First-principles data

formula  space group  system  method  result
barium sulfide (BaS)  P6_3/mmc, no. 194  (11-20) surface plane, film thickness 6.6 Å  MACE-MPA-0 (machine-learned potential)  surface formation energy 0.62 J/m2
Ti4NbRuC3N3  Pm, no. 6  -  DFT (PBEsol)  mean separation ⟨d⟩ between niobium and its 6 closest neighbors 2.170 Å; mean separation ⟨d⟩ between ruthenium and its 6 closest neighbors 2.181 Å
La2Si3N4O3  P-421m  B substituting for Si (next to 4 N), 16.7% B  PBE+D3  total magnetic moment per cell 0.944 Bohr magnetons; largest atomic spin magnetic moment 0.172 Bohr magnetons
Zr4CoAu  I422, no. 97  neutral Zr-on-Co antisite, 24 atoms per supercell  DFT (PBE)  near-Fermi-level density of states (DOS, window half-width ≈ 0.4 eV) 1.303 states/eV per atom